Calculated properties

Ag3 Ca1 Li2 (P-3m1); PBE+D3(BJ) (remark: doubtful: it includes the strain energy of another functional's geometry); mixing energy relative to LiAg and CaAg in the Pm-3m structure: 45.66 meV atom⁻¹